Simulation summary

- Hg3Zn2Se2Te3 in Cm, no. 8, (010) facet, t_film = 4.3 Å: PBEsol+D3(BJ) IP 5.44 eV